At the HSE06 level, Li₃Co(BO₃)₂ (space group P1̄) shows a calculated energy gap of 3.08 eV.
At the HSE06 level, Cs₂EuI₂Cl₂ (space group I4/mmm) shows a calculated energy gap of 3.39 eV.
According to r²SCAN+rVV10, CsAu₂PS₄ (space group I222) has a calculated energy gap of 2.00 eV.
According to r²SCAN, Ca₂MgPd₃ (space group R3̄m) has a calculated energy gap of 0.00 eV.